Calculated properties

r2SCAN+rVV10//rev-vdW-DF2 run on AlH₂Cl* on Al/Cu-terminated η2-CuAl(001), Miller indices in the b < c < a setting (remark: the same calculation in rev-vdW-DF2 missed its lab check on binding energies) finished: harmonic ΔG_ads at 200 °C, 10 Pa = -1.06 eV, harmonic ΔG_ads at 300 °C, 10 Pa = -0.80 eV, harmonic ΔG_ads at 400 °C, 10 Pa = -0.55 eV